Computed values

ωB97X-D3(BJ) gives the gas-phase Mo(CH₃)Cl₃ + Al(CH₃)₃ ligand-exchange product complex before dissociation into Mo(CH₃)₂Cl₂ and Al(CH₃)₂Cl (triplet state) a Mo-Cl distance (bond that the reaction breaks) of 2.54 Å, a Mo-Cl Mayer bond order (bond that the reaction breaks) of 0.54, a Al-C distance (bond that the reaction breaks) of 4.08 Å, a Al-C Mayer bond order (bond that the reaction breaks) of 0.00, a Mo-C distance (bond that the reaction forms) of 2.06 Å and a Mo-C Mayer bond order (bond that the reaction forms) of 1.17.